With TASK, we obtain for N_O close to the interface of the a-SiO<sub>2</sub>/a-InGaZnO<sub>4</sub> heterostructure, model no. 2 (1.5 Å into the a-InGaZnO<sub>4</sub> from interface 1) (remark: one site in one model; a metastable level in HSE06; the glass itself may hold the carrier; the defect moves or rebonds away from this site; an unsure charge correction; the same calculation in HSE06 missed its lab check) a (+4/+3) charge transition level above the VBM of amorphous InGaZnO<sub>4</sub> of 1.87 eV. Calculations on aluminum vacancy with incorporated hydrogen near the interface between amorphous Al<sub>2</sub>O<sub>3</sub> and the amorphous InGaZnO<sub>4</sub> beneath it (1.8 Å into the a-Al<sub>2</sub>O<sub>3</sub> from interface 1) with r2SCAN (remark: one site in one model; a metastable level in HSE06; the glass itself may hold the carrier; the passivant doesn't stay bonded at the defect; its depth differs with its charge; the same calculation in HSE06 missed its lab check) yield a (0/-1) charge transition level above the VBM of amorphous InGaZnO<sub>4</sub> of 0.50 eV. With r2SCAN, we obtain for W-on-Ga substitutional defect near the amorphous HfO<sub>2</sub>/amorphous InGaZnO<sub>4</sub> heterointerface (2.8 Å into the a-InGaZnO<sub>4</sub> from interface 1) (remark: one site in one model; one charge is only metastable; the glass itself may hold the carrier) a (+2/+1) charge transition level above the VBM of amorphous InGaZnO<sub>4</sub> of 1.80 eV.